Calculated properties

According to LDA on PBEsol geometries, a random distribution of Si on the Ta sublattice of tantalum nitride (space group P-6m2) (5.9 defects per 100 lattice sites, i.e. 12% of the Ta sublattice) has a Fermi-level DOS per atom of 0.14 states/(eV atom). According to r2SCAN on PBEsol geometries, randomly placed Si atoms on W sites in WSi2 (space group I4/mmm) (3.2 per 100 lattice sites, or 10% of the W sites) has a Fermi-level DOS per atom of 0.20 states/(eV atom). According to DFT (PBEsol), a random distribution of Ti on the Si sublattice of titanium disilicide (space group Cmcm) (6.1 defects per 100 lattice sites, i.e. 9% of the Si sublattice) has a Fermi-level DOS per atom of 0.40 states/(eV atom).